| formula | symmetry | theory | calculated E$_g$ [eV] |
|---|---|---|---|
| Mo-Ru-Al compound MoRu$_2$Al | P4/mmm, tetragonal | r²SCAN+SOC | 0.00 |
| Lu4SnGeTe2 | I-4 | hybrid DFT (HSE06) | 0.78 |